Simulation summary

rVV10 gives OsGe2 (osmium digermanide) in No. 12 a lattice constant a of 9.185 Å, a lattice constant b of 3.171 Å, a lattice constant c of 7.851 Å and a cell angle β of 119.18 degrees.